With HSE06 on r2SCAN geometries, we obtain for an O atom (bonded to 1 In and 2 Zn at 1.87 to 2.05 Å) in low-density a-InGaZnO4 model with ρ = 4.75 g·cm⁻³ (sample 2, generated by quenching, no defect introduced) (remark: such values missed their lab check; a learned potential made the glass) a ¹⁷O quadrupolar coupling constant C_Q of 6.45 MHz.